Simulation summary

Crystal & Symmetry & Functional & Result \\
\hline
Ba2MgTaO6 & Fm-3m & r²SCAN & root mean square Fermi velocity 1.91 10⁵ m/s \\
Cu1 Si1 Zn1 & P6$_3$/mmc & r²SCAN & root mean square Fermi velocity 11.80 10⁵ m/s; plasma energy along the a direction 7.77 eV; plasma energy along the b direction 7.77 eV; ω$_p$ (E ∥ c) 10.34 eV \\
Ca3 N1 Ni1 & Cmcm & r²SCAN & root mean square Fermi velocity 4.64 10⁵ m/s; plasma energy along the a direction 4.63 eV; plasma energy along the b direction 2.27 eV; ω$_p$ (E ∥ c) 2.30 eV \\
Dy6 Hf1 Mg1 S14 Sc2 & Pm & r2SCAN+rVV10 & root mean square Fermi velocity 5.94 10⁵ m/s; minimum plasma frequency over all directions 0.38 eV; electron mean free path–resistivity product λρ_0 84.4 10⁻¹⁶ Ω m²; minimum ρλ over the transport axes 29.6 10⁻¹⁶ Ω m²; maximum plasma frequency 3.16 eV; maximum-to-median ratio of the three principal plasma frequencies 5.2 \\
Hg1 Nb1 S2 & P6$_3$/mmc & r²SCAN & root mean square Fermi velocity 3.51 10⁵ m/s; plasma energy along the a direction 3.78 eV; plasma energy along the b direction 3.78 eV; ω$_p$ (E ∥ c) 0.83 eV \\
L10 NiZn & - & r²SCAN & root mean square Fermi velocity 8.27 10⁵ m/s; plasma energy along the a direction 5.52 eV; plasma energy along the b direction 5.52 eV; ω$_p$ (E ∥ c) 8.07 eV \\
ordered Ta$_{0.5}$Nb$_{0.5}$N & P$\bar{6}$m2 & r²SCAN & root mean square Fermi velocity 3.63 10⁵ m/s; plasma energy along the a direction 1.17 eV; plasma energy along the b direction 1.17 eV; ω$_p$ (E ∥ c) 0.89 eV \\
ε-Cu$_{15}$Si$_4$ & - & r²SCAN & root mean square Fermi velocity 6.25 10⁵ m/s; plasma energy along the a direction 4.16 eV; plasma energy along the b direction 4.16 eV; ω$_p$ (E ∥ c) 4.16 eV \\
P1 Pb1 & I4mm & r²SCAN & root mean square Fermi velocity 12.41 10⁵ m/s; plasma energy along the a direction 8.20 eV; plasma energy along the b direction 8.20 eV; ω$_p$ (E ∥ c) 2.27 eV \\
Ag2 Au1 & Immm & r²SCAN & root mean square Fermi velocity 13.59 10⁵ m/s; plasma energy along the a direction 8.30 eV; plasma energy along the b direction 7.98 eV; ω$_p$ (E ∥ c) 8.40 eV \\
Pd1 Rh1 Sb1 Y1 & P4/nmm & r²SCAN & root mean square Fermi velocity 3.66 10⁵ m/s; largest plasma frequency divided by the smallest 1.27 \\
Hf3V & Cmcm & r²SCAN & root mean square Fermi velocity 2.56 10⁵ m/s; plasma energy along the a direction 2.40 eV; plasma energy along the b direction 1.62 eV; ω$_p$ (E ∥ c) 2.22 eV \\
As1 S2 Zn3 & Imm2 & r²SCAN & root mean square Fermi velocity 4.53 10⁵ m/s; plasma energy along the a direction 3.73 eV; plasma energy along the b direction 2.20 eV; ω$_p$ (E ∥ c) 1.81 eV \\
Cl3 Ge1 & R$\bar{3}$c & r²SCAN & root mean square Fermi velocity 3.73 10⁵ m/s; plasma energy along the a direction 2.34 eV; plasma energy along the b direction 2.34 eV; ω$_p$ (E ∥ c) 2.58 eV \\
niobium(II) sulfide (NbS) & P$\bar{6}$m2 & r²SCAN & root mean square Fermi velocity 5.91 10⁵ m/s; plasma energy along the a direction 5.50 eV; plasma energy along the b direction 5.50 eV; ω$_p$ (E ∥ c) 7.13 eV \\
Mg1 O6 Sb1 Sr2 & Fm$\bar{3}$m & r²SCAN & root mean square Fermi velocity 2.20 10⁵ m/s; plasma energy along the a direction 1.94 eV; plasma energy along the b direction 1.94 eV; ω$_p$ (E ∥ c) 1.94 eV \\
Al1 Zn3 & R$\bar{3}$m & r²SCAN & root mean square Fermi velocity 14.32 10⁵ m/s; plasma energy along the a direction 9.85 eV; plasma energy along the b direction 9.85 eV; ω$_p$ (E ∥ c) 10.28 eV \\
BiTe4 & R-3m & r²SCAN & root mean square Fermi velocity 10.36 10⁵ m/s; plasma energy along the a direction 7.40 eV; plasma energy along the b direction 7.40 eV; ω$_p$ (E ∥ c) 5.68 eV \\
B2 Nb2 Ta1 & P4/mbm & r²SCAN & root mean square Fermi velocity 6.27 10⁵ m/s; plasma energy along the a direction 4.12 eV; plasma energy along the b direction 4.12 eV; ω$_p$ (E ∥ c) 5.47 eV \\
Cu1 Mg1 Si1 & P6$_3$/mmc & r²SCAN & root mean square Fermi velocity 10.70 10⁵ m/s; plasma energy along the a direction 6.12 eV; plasma energy along the b direction 6.12 eV; ω$_p$ (E ∥ c) 9.63 eV \\
HfZrN2 & P4/mmm & r²SCAN & root mean square Fermi velocity 10.72 10⁵ m/s; plasma energy along the a direction 8.96 eV; plasma energy along the b direction 8.96 eV; ω$_p$ (E ∥ c) 9.06 eV \\
Al4 Zn1 & R$\bar{3}$m & r²SCAN & root mean square Fermi velocity 14.30 10⁵ m/s; plasma energy along the a direction 10.68 eV; plasma energy along the b direction 10.68 eV; ω$_p$ (E ∥ c) 10.48 eV \\
Cu2 In3 Sn1 & R3m & r²SCAN & root mean square Fermi velocity 11.82 10⁵ m/s; plasma energy along the a direction 7.56 eV; plasma energy along the b direction 7.56 eV; ω$_p$ (E ∥ c) 7.60 eV \\
MnP-type nickel monosilicide & - & r²SCAN & root mean square Fermi velocity 7.44 10⁵ m/s; plasma energy along the a direction 5.71 eV; plasma energy along the b direction 5.49 eV; ω$_p$ (E ∥ c) 5.06 eV \\